## monoclinic YBa<sub>3</sub>Sb<sub>3</sub> [#15], Rb<sub>Ba</sub> (4-fold site), site fraction 1/12
MS0 results
remark: doubtful: it includes the strain energy of another functional's geometry
substitution energy E<sub>sub</sub>: 1.80 eV